Simulation summary

Ba3Sb2O (Pbam, #55), carbon atom occupying an oxygen lattice site by r2SCAN+rVV10 with HSE06 band edges (remark: further charges may be stable) -> unpaired electrons (charge 0) 2
strontium metaniobate (P21/c, #14), oxygen self-interstitial by r2SCAN with HSE06 band edges -> unpaired electrons (charge +4) 0.00, unpaired electrons (charge +1) 1